Computed values

crystal & symmetry & system & theory & remark & result \\
\hline
perovskite-phase BaTiO3 with Hf occupying 1 of the Ti sites in 8 formula units & - & stress-free, space group R3m & DD-PBE0 on r2SCAN+rVV10 geometries & not checked against measurements & theoretical band gap 4.1 eV \\
HfO2(-111) (monoclinic, clean surface) & - & one impact of a neutral 35 eV Ar atom, incident along the normal, on a line that passes 0.80 Å from O 1.2 Å below the top and 1.59 Å from Hf 1.2 Å below the top, slab at 0 K, depths below the host's highest atom, negative above it & r2SCAN molecular dynamics & one trajectory, not a mean & projectile dNN (t = 40.1 fs) 2.15 Å; projectile dNN (t = 79.4 fs) 2.13 Å; projectile dNN (t = 119.8 fs) 2.59 Å; projectile dNN (t = 175.9 fs) 3.18 Å; projectile dNN (t = 211.9 fs) 3.68 Å \\
amorphous InGaZnO4 generated with a cooling rate of 3 K/ps & - & Zn atom (bonded to 4 O; to 5 O without the defect; 2.53 Å from the defect) at an O vacancy (charge +2; the missing O was bonded to 1 In, 1 Ga and 2 Zn; nearest metals Ga at 1.9 Å, In at 2.1 Å, Zn at 2.5 Å, Zn at 2.5 Å and In at 3.7 Å) & DFT-r2SCAN & such values missed their lab check; a learned potential made the glass & C_Q (e²qQ/h) of ⁶⁷Zn 16.2 MHz; electric-field-gradient (EFG) asymmetry η 0.14 \\
reaction Ti(CH3CH(CH3)O)4(NH2)* → Ti(CH3CH(CH3)OH)(CH3CH(CH3)O)3(NH)* on N/Ti-terminated TiN(100) & - & - & harmonic transition-state theory on optB88-vdW//rev-vdW-DF2 & the same calculation in rev-vdW-DF2 missed its lab check on barriers & log10(kf/s⁻¹) at 200 °C -3.1; log10(kf/s⁻¹) at 300 °C -0.2; log10(kf/s⁻¹) at 400 °C 1.8; log10(k_−1/s⁻¹), reverse step, T = 300 °C 10.8 \\
absorbed moisture (a single H2O, molecular or as two -OH groups) in amorphous indium-gallium-zinc oxide with a metal atom ratio of 3:2:1 & - & at a site beside a void where it rests at charge 0 as two hydroxyls, with O bonded to Ga at 1.88 Å, In at 2.24 Å, and O bonded to Ga at 1.98 Å, In at 2.19 Å, In at 2.37 Å & DFT-HSE06 & a learned potential made the glass; not checked against measurements, and a related check on crystals missed; one site in one model & energy difference ΔE (two hydroxyls minus intact molecule) -0.82 eV \\
reaction 2 Co(CH2CHCH2)(CO)3(g) + SiHCl3(g) → Co2Si(s) + C2H4(g) + 2 C2H2(g) + 6 CO(g) + 3 HCl(g) & - & - & r2SCAN+rVV10//rev-vdW-DF2 & this method missed its lab check, putting depositions too far uphill & electronic reaction energy ΔEr 11.31 eV; ΔG_rxn (200 °C, each gas at 1 bar) 4.43 eV; ΔG_rxn (300 °C, each gas at 1 bar) 3.15 eV; ΔG_rxn (400 °C, each gas at 1 bar) 1.88 eV \\
pair of neutral He and Ga atoms in vacuum & - & lowest electronic state found, relative to the separate atoms & scalar-relativistic PBE0 & not checked against measurements & interaction energy at a separation of 1.3 Å 3.976 eV; interaction energy at a separation of 1.4 Å 2.800 eV; interaction energy at a separation of 1.5 Å 2.004 eV; interaction energy at a separation of 1.6 Å 1.450 eV; interaction energy at a separation of 1.8 Å 0.770 eV; interaction energy at a separation of 2 Å 0.405 eV \\
cubic indium oxide & - & W_In–N_O complex, charge +2, on the In site with 6 O at 2.13 to 2.23 Å, atom: W with 1 N at 1.80 Å and 5 O at 1.91 to 2.30 Å, part of the defect & DFT-r2SCAN & - & ground-state Bader charge of W 2.83 e \\
diamond cubic Si & Fd-3m & Rh on Si's site, charge -1, atom: Si with 3 Si at 2.29 to 2.36 Å and 1 Rh at 2.31 Å, 2.3 Å from the defect & HSE06 ΔSCF on r2SCAN geometries & such values missed their lab check; one k-point can split like atoms by about 0.3 eV; the frozen core may make Si's shifts 10 to 20% too large & Si 2p BE shift vs. pristine crystal -1.04 eV \\
wurtzite-type GaN with indium substituted on 33.3% of the cation sites & - & (0001) film at -2% biaxial strain, one quasi-random Ga32In16N48 cell, uniform polarization reversal through the layered hexagonal structure & DFT (LDA) & not checked against measurements & ferroelectric switching energy barrier 613.7 meV per formula unit; end-point energy difference of the switching path (final minus initial) at fixed dopant arrangement 0.1 meV per formula unit; spontaneous polarisation along c, taken as half the switched charge 135.3 μC cm⁻² \\
α-cristobalite SiO2(101) at a single-silanol coverage of 4.9 groups/nm² & - & etch step (*O)3SiF + CF4(g) → (*O)2SiF2 + *OCF3 (CF4 breaking the Si-O back bond), 1.63 nm² cell & r2SCAN+rVV10 & - & slab HOMO energy vs. vacuum before the reaction step -8.21 eV; slab LUMO energy vs. vacuum before the reaction step -1.53 eV; dipole change Δμ per cell along the outward surface normal (TS minus starting surface) 0.49 e Å \\
rutile titanium dioxide & - & Cu_Ti center, charge 0, spin 3/2, about C1 symmetry, nucleus: O with 2 Ti at 1.87 to 1.98 Å and 1 Cu at 1.97 Å, 1.97 Å from the atom with the most spin, mean of 2 alike & DFT-HSE06 & a lower, rearranged state exists & p-orbital spin population in the atom's PAW sphere 0.110 electrons \\
dimerized (100) face of Si0.5Ge0.5 (2×1 reconstruction, every dimer atom singly H-terminated) & - & reaction Ge-H* + Ge2H6 → Ge-GeH2(GeH3)* + H2, 1.22 nm² cell, gas at 10 Pa & transition-state theory on HSE06-D3(BJ)//r2SCAN+rVV10 & r2SCAN+rVV10 missed its lab check on sticking probabilities; a lower path may exist; one random arrangement of the alloy & activation energy for reaction out of the adsorbed state from the Arrhenius equation at 250 °C 1.92 eV; base-10 logarithm of the unimolecular rate constant from the adsorbed state in s⁻¹ at 250 °C -6.1; log10 kr (reverse reaction, kr in s⁻¹) at 250 °C -11.2; log10 of the reaction probability per impingement at T = 250 °C -17.5 \\
substitutional F on the O site in amorphous In-Zn-O (In:Zn = 2:1) & - & at an O site originally bonded to In at 2.10 Å, In at 2.18 Å, In at 2.26 Å, In at 2.26 Å, Fermi level at the conduction band minimum, against ½F2 and ½O2 & DFT-HSE06 & a learned potential made the glass; not checked against measurements; one site in one model & E_f (q = +1) -1.60 eV \\
gas-phase dissociation Sn(NHMe)4⁻ → Sn(NHMe)3⁻ + NHMe & - & - & ωB97M-V//ωB97X-D3(BJ) & not checked against measurements & reaction energy for dissociation at 0 K 0.80 eV \\
lutetium and niobium co-doped ZrO2, monoclinic P21/c polymorph, 12.5% and 12.5% of cation sites respectively & - & stress-free, one quasi-random Zr24Lu4Nb4O64 cell & DFT-PBEsol & not checked against measurements & direction-averaged optical permittivity 5.43 \\